Computed values

Q: What does r²SCAN give for RhMgNa2O4 (P2/m)?
A: The Rh atomic magnetic moment μ(Rh) is 0.50 μ_B.

Task: estimate the r2SCAN+U+rVV10 result for MnHgBr4 (R-3m).
Answer: Mn atomic magnetic moment μ(Mn) 4.59 μ_B

Q: What does r2SCAN+rVV10 give for MnAsS4 (C2/m)?
A: The Mn atomic magnetic moment μ(Mn) is 2.70 μ_B and the As atomic magnetic moment μ(As) is -0.04 μ_B.

Task: estimate the r2SCAN+U result for NpLa3O4Cl4 (P4mm).
Answer: Np atomic magnetic moment μ(Np) 3.42 μ_B

Task: estimate the r²SCAN result for HgNa2F6 (Pnnm).
Answer: Hg atomic magnetic moment μ(Hg) 0.58 μ_B

Task: estimate the r2SCAN+rVV10 result for C16H20CuN4O6 (P-1).
Answer: Cu atomic magnetic moment μ(Cu) 0.65 μ_B

Q: What does r²SCAN give for PuAg3Li2O6 (C2/m)?
A: The Pu atomic magnetic moment μ(Pu) is 1.22 μ_B.

Task: estimate the r²SCAN result for EuBa2B6O12 (R-3).
Answer: Eu atomic magnetic moment μ(Eu) 6.75 μ_B

Task: estimate the r²SCAN result for RhFe15 (Pm-3m).
Answer: Rh atomic magnetic moment μ(Rh) 0.87 μ_B

Task: estimate the r2SCAN+rVV10 result for UPd2Cs2Se4 (C2/m).
Answer: Pd atomic magnetic moment μ(Pd) -0.09 μ_B and U atomic magnetic moment μ(U) 1.79 μ_B

Q: What does r2SCAN+rVV10 give for Cs3Ca2NpS6 (C2/m)?
A: The Np atomic magnetic moment μ(Np) is 2.39 μ_B.

Q: What does r²SCAN give for GaNi14P (P4/mmm)?
A: The Ga atomic magnetic moment μ(Ga) is -0.03 μ_B.